Computed values

- monoclinic InGa3Al2N6 (Cm, no. 8), -0.5% biaxial strain parallel to (001): GGA-PBE electron effective mass 0.19 m₀